Computed values

Crystal & Space group & System & Method & Remark & Substitution energy [eV] \\
\hline
cubic Hf3N4 & - & O_N defect, 1 out of 16 & WC & doubtful: it includes the strain energy of another functional's geometry & -1.7 \\
La2Bi & #139 & Ta_La defect (5-fold site), 1 out of 20 & revPBE & doubtful: it includes the strain energy of another functional's geometry & 4.3 \\
ordered Sn0.2Si0.8C & #8 & P_C defect (site 3 of 5), 1 out of 15 & r2SCAN+rVV10 & - & 2.5 \\
Mg2Pb & #225 & In_Mg defect, 1 out of 16 & r2SCAN+SOC & doubtful: it includes the strain energy of another functional's geometry & 0.8 \\
ordered Hf0.5Ti0.5N & #47 & S_N defect (next to 2 Hf and 4 Ti), biaxial ε∥ = +0.5% in (100) ({110} in cubic indices), 1/16 substitution & PBEsol & - & 2.2 \\
Pb3Se2Te & #12 & Ga_Pb defect (site 2 of 2), 1 out of 15 & AM05 & doubtful: it includes the strain energy of another functional's geometry & 0.5 \\
MnFe3Pt2Ni2 & #47 & Cu_Pt defect, 1 out of 8 & PBEsol & - & 0.9 \\
Pt3In7 & Im-3m & Cd substituting for In (4-fold site), 1 in 28 & PBEsol & doubtful & 0.3 \\
Ga2BP3 & #6 & Zn_Ga defect (site 4 of 4), 1 out of 8 & PET-OMAD-S (machine-learned potential) & - & 0.7 \\
Na2Mn2AsSb & P4mm & Ge substituting for Sb, 1 in 4 & PBEsol & not the ground state & 0.1 \\
Sn2Si4CGe5 & #1 & In_Sn defect (site 1 of 2), 1 out of 4 & WC & doubtful: it includes the strain energy of another functional's geometry & 0.1 \\
ordered AcOBr0.5Cl0.5 & #99 & Se_Cl defect, 1 out of 4 & LDA & doubtful: it includes the strain energy of another functional's geometry & 3.4 \\